Computed values

[HSE06 with spin-orbit coupling] orthorhombic ordered CaSn0.5Ge2.5Se4 (space group Cmmm, orthorhombic): inversion energy by HSE06 (negative if inverted) = -0.47 eV